Simulation summary

LaYO3 [P-6m2], N substituting for O, 1 in 18 by SevenNet-l3i5 (machine-learned potential) => substitution energy 5.14 eV
Zr3Ti3SiAs2 [P31m], Bi substituting for As, 1 in 6 by PBEsol => substitution energy 2.38 eV